DFT results

PBEsol on HSE06 geometries gives the point defect Sb_Hf in hafnon (hafnium silicate) (charge -2, spin 1/2, about D2d symmetry, nucleus: O with 1 Si at 1.61 Å and 1 Hf at 2.03 Å, 2.64 Å from the atom with the most spin, mean of 4 alike) (remark: this charge is never the stable one) an a_iso(¹⁷O) of -89.6 MHz, a ¹⁷O anisotropic hfi parameter (A∥ − a)/2 of -7.41 MHz, an e²qQ/h for ¹⁷O of -3.49 MHz and a net unpaired spin inside the atomic Voronoi polyhedron of 0.074 electrons.